## Zr2N2O [I4/mmm]
HISS results
calculated bandgap: 3.34 eV

## tetragonal NaNdO₂ (0 0 1) surface [I4₁/amd], d_slab = 5.3 Å
PBEsol+SOC results
electron work function: 2.34 eV

## CrAl2 [I41/amd]
DFT (PBEsol) results
remark: without LO-TO splitting
highest Γ-point phonon frequency: 381 cm⁻¹

## tavorite FLiNiO₄S
ωB97X results
calculated width of the largest electronic gap close to EF: 10.88 eV
calculated E_LUMO − E_HOMO: 10.88 eV
maximum atom-resolved spin moment: 1.786 μ_B

## tetragonal Ga₅Ti₂ (1 0 0) surface [P4/mbm], d_slab = 9.0 Å
r²SCAN+SOC results
calculated bandgap: 0.00 eV

## RuIr2Co2 [R-3m], (10-11) surface, 9.1 Å film
DFT (PBEsol) results
density of states within about 0.2 eV of the Fermi energy: 1.522 states/eV per atom
DOS spin polarization near EF: -15.03 %
maximum atom-resolved spin moment: 1.618 μ_B

## ZrTiN [C2/m], (001) surface, 4.9 Å film
r²SCAN+SOC results
calculated bandgap: 0.00 eV

## tetragonal Ba₂In₄SnZn₃ [P4̄m2], strontium at the barium position (SrBa), 25% Sr doping
optB88-vdW results
remark: doubtful: the k-mesh, or the interpolation on it, may be too coarse
density of states within about 0.4 eV of the Fermi energy: 0.368 states/eV per atom

## tetragonal AsTiV (1 0 0) surface [P4/nmm], d_slab = 10.6 Å
MS0 results
electron work function: 3.89 eV

## Mo3S2Se4, As substituting for S (site 2 of 2) in a sheet, 16.7% As
DFT (PBEsol) results
remark: doubtful
electron work function: 5.30 eV

## monoclinic Ag₂CoCu₃Ni₆Sn₄ [Cm]
DFT (PBEsol) results
density of states within about 0.4 eV of the Fermi energy: 0.680 states/eV per atom
DOS spin polarization near EF: -13.37 %
maximum atom-resolved spin moment: 0.722 μ_B
energy relative to the composition-weighted average of Ni₃AgCu₂Sn₂ and Ni₃AgCo₂Sn₂ in their Pm forms: 9.399 meV per atom

## monoclinic BaCaLaSrTe₄ [P2/m]
PET-OMAD-S (machine-learned potential) results
E_f: -1.60 eV atom⁻¹

## Mo₂NbSe₄Te₂, neutral tellurium on the selenium site (TeSe) (next to 2 Mo and 1 Nb) in a sheet, 27-atom supercell
DFT (r2SCAN) results
separation of the outermost nuclei along the surface normal: 3.956 Å
avg. 1NN radial relaxation around the defect (+ outward, − inward): 0.027 Å
greatest distance moved by any host atom: 0.106 Å

## monoclinic C₄HfMoZr₂ (0 1 0) surface [C2/m], d_slab = 8.1 Å
HSE12 results
density of states within about 0.2 eV of the Fermi energy: 0.217 states/eV per atom

## Ni2ZrGe2 [I4/mmm], (100) surface, 5.7 Å film
DFT (PBEsol) results
density of states within about 0.2 eV of the Fermi energy: 0.773 states/eV per atom

## monoclinic Ge₂Hf₃Ni₄Si₂ [C2/m], gallium at the silicon position (GaSi), substitution level 1/6
hybrid DFT (HSE06) results
substitution energy: 0.84 eV